gas-phase reaction Pt(MeCp)(CH3)3 → Pt(MeCp)(CH3) + C2H6
functional: r²SCAN+rVV10//PBE0-D3(BJ)
remark: the same calculation in ωB97M-V missed its lab check on main-group barriers
activation enthalpy at 298 K (one step): 196.9 kJ mol⁻¹

gas-phase reaction Sc(N(CH3)2)3 → Sc(CH3NCH2)(N(CH3)2) + HN(CH3)2
functional: PBE0-D3(BJ)
remark: the same calculation in ωB97M-V missed its lab check on main-group barriers; the saddle lies below the separated products
activation enthalpy at 298 K (one step): 143.9 kJ mol⁻¹
entropy change on activation at 298 K and 1 bar, one step: 3 J/(mol K)

homogeneous gas-phase protolytic reaction between MoCl5 and CH3OH producing Mo(CH3O)Cl4 and HCl
functional: r²SCAN-D4//ωB97X-D3(BJ)
remark: the same calculation in ωB97M-V missed its lab check on activation energies
enthalpy of activation at 298 K (doublet pathway, from separated reactants): -15.7 kJ mol⁻¹

gas-phase reaction GaH2(iBu) → GaH + isobutane
functional: CCSD(T)//PBE0-D3(BJ)
remark: not checked against measurements
enthalpy of activation at 298 K (one step): 254.1 kJ mol⁻¹

gas-phase reaction MoOF3 + SiH4 → Mo(O)HF2 + SiH3F
functional: ωB97M(2)//PBE0-D3(BJ)
remark: not checked against measurements
one-step enthalpic barrier at 298 K, measured from the isolated reactants: 17.1 kJ mol⁻¹

gas-phase reaction SrCp2 + H2O → SrCp(OH) + CpH
functional: CCSD(T)//PBE0-D3(BJ)
remark: not checked against measurements; the saddle lies below the separated products; the barrier from the reactants' complex may be much higher
one-step enthalpic barrier at 298 K, measured from the isolated reactants: 16.7 kJ mol⁻¹

gas-phase reaction Li(OiPr) → Li(OH) + propene
functional: CCSD(T)//PBE0-D3(BJ)
remark: not checked against measurements
enthalpy of activation at 298 K (one step): 243.5 kJ mol⁻¹

the gas-phase protolysis Ni(CH2CHCH2)Cp + HCOOH → Ni(HCOO)Cp + CH3CHCH2
functional: PW6B95-D3(BJ)//ωB97X-D3(BJ)
remark: the same calculation in ωB97M-V missed its lab check on activation energies
ΔH‡(298 K) relative to separated reactants on the triplet surface: 32.6 kJ mol⁻¹